When CaCr2O7 in P21 is calculated with DFT (r2SCAN), the highest LO frequency of the IR-active modes is 1077 1/cm.
We ran DFT (r2SCAN) on Ge$_{2}$OF$_{5}$ in C2/m, No. 12 and found that its highest LO frequency of the IR-active modes is 744 1/cm.